Relaxed structures from a DFT study of Ru(Me-amd)2(CO)2 adsorbed on Ru/Si-terminated CsCl-type RuSi(110)

They can include metastable forms and reference structures, such as a clean host or a free molecule. Learned potentials proposed many of the starting structures, and made any amorphous part.

A slab (C10H18N4O2Ru57Si56), relaxed in rev-vdW-DF2 with the first 56 atoms held:
147
Lattice="14.3579 0 0 -4.786 11.8446 0 0 0 27.5" pbc="T T F"
Si 3.59 0 6
Si 10.768 0 6
Ru 1.196 0.846 6
Ru 8.375 0.846 6
Si 5.982 1.692 6
Si 13.161 1.692 6
Ru 3.59 2.538 6
Ru 10.768 2.538 6
Si 1.196 3.384 6
Si 8.375 3.384 6
Ru -1.196 4.23 6
Ru 5.982 4.23 6
Si 3.59 5.076 6
Si 10.768 5.076 6
Ru 1.196 5.922 6
Ru 8.375 5.922 6
Si -1.196 6.768 6
Si 5.982 6.768 6
Ru 3.59 7.614 6
Ru 10.768 7.614 6
Si 1.197 8.46 6
Si 8.375 8.46 6
Ru -1.196 9.306 6
Ru 5.982 9.306 6
Si -3.59 10.152 6
Si 3.59 10.152 6
Ru 1.197 10.999 6
Ru 8.375 10.999 6
Si 0 0 8.072
Si 7.179 0 8.072
Ru 4.786 0.846 8.072
Ru 11.965 0.846 8.072
Si 2.393 1.692 8.072
Si 9.572 1.692 8.072
Ru 0 2.538 8.072
Ru 7.179 2.538 8.072
Si 4.786 3.384 8.072
Si 11.965 3.384 8.072
Ru 2.393 4.23 8.072
Ru 9.572 4.23 8.072
Si 0 5.076 8.072
Si 7.179 5.076 8.072
Ru -2.393 5.922 8.072
Ru 4.786 5.922 8.072
Si 2.393 6.768 8.072
Si 9.572 6.768 8.072
Ru 0 7.614 8.072
Ru 7.179 7.614 8.072
Si -2.393 8.46 8.072
Si 4.786 8.46 8.072
Ru 2.393 9.306 8.072
Ru 9.572 9.306 8.072
Si 0 10.152 8.072
Si 7.179 10.152 8.072
Ru -2.393 10.999 8.072
Ru 4.786 10.999 8.072
Ru 1.17 0.886 10.116
Ru 8.385 0.866 10.075
Ru 3.583 2.533 10.082
Ru -1.178 4.197 10.122
Ru 5.976 4.221 10.084
Ru 1.188 5.923 10.084
Ru 8.369 5.924 10.08
Ru 3.595 7.615 10.08
Ru 10.775 7.615 10.068
Ru -1.187 9.313 10.084
Ru 5.997 9.317 10.09
Ru 1.208 11.011 10.085
Ru 8.358 11.05 10.147
Si 5.98 1.692 10.182
Si 13.188 1.705 10.221
Ru 10.828 2.475 10.154
Si 1.194 3.391 10.211
Si 8.359 3.39 10.18
Si 3.591 5.081 10.171
Si 10.762 5.084 10.179
Si -1.199 6.78 10.183
Si 5.979 6.765 10.184
Si 8.376 8.446 10.182
Si 1.198 8.463 10.182
Si -3.586 10.145 10.18
Si 3.583 10.149 10.172
Si -1.191 11.841 10.176
Si 5.98 11.826 10.203
Ru 4.782 0.844 12.12
Ru 7.163 2.535 12.125
Ru 2.418 4.25 12.114
Ru 9.565 4.231 12.105
Ru 4.786 5.917 12.119
Ru 11.953 5.932 12.114
Ru 0.005 7.626 12.122
Ru 7.163 7.607 12.127
Ru 2.391 9.298 12.117
Ru 9.58 9.261 12.106
Ru -2.401 11.005 12.111
Ru 4.739 10.995 12.109
Si 2.414 1.689 12.186
Si 9.521 1.705 12.181
Si 0.01 5.114 12.204
Si 7.157 10.095 12.243
Ru -0.026 2.548 12.28
Si 4.795 3.39 12.299
Si 11.931 3.409 12.265
Si 7.172 5.07 12.305
Si 9.552 6.745 12.304
Si 2.405 6.78 12.318
Si 4.767 8.44 12.319
Si -2.377 8.465 12.284
Si -0.002 10.159 12.306
Si 2.351 11.822 12.303
Si 9.58 11.811 12.279
Ru 11.964 0.777 12.407
C 11.229 0.848 14.228
N 0.045 2.393 14.566
H 1.944 1.508 14.79
H 1.99 3.287 14.761
O 10.228 0.908 14.872
C 1.416 2.414 15.12
H 0.571 5.016 15.069
H -1.155 5.448 15.106
C 9.275 11.013 15.063
Ru 13.116 0.767 15.208
C -0.79 3.341 15.188
O 9.834 10.009 15.24
C -0.4 4.748 15.503
N 12.456 2.784 15.557
H 11.045 4.353 15.628
H 6.884 9.44 15.718
H 5.442 10.482 15.779
H 1.4 2.424 16.22
C 11.381 3.487 16.223
H 10.532 2.804 16.345
C 6.361 10.208 16.317
N 7.197 11.366 16.502
H -0.357 4.895 16.596
H 11.699 3.848 17.218
N 13.577 0.783 17.25
H 6.073 9.751 17.277
C 7.839 11.748 17.592
H -0.286 2.718 17.93
H 0.99 1.495 18.15
C -0.101 1.655 18.17
H 6.787 10.524 19.014
C 7.565 11.294 18.994
H -0.443 1.489 19.203
H 8.474 10.884 19.457
H 12.006 0.29 19.615
